formula, symmetry, case, theory, electron work function [eV]
Ni4La3Si4 (114), "Immm, no. 71", spin-unpolarized, r2SCAN meta-GGA, 3.34
CoTcHf2 (111), "Fm-3m, no. 225", -, r2SCAN meta-GGA, 3.60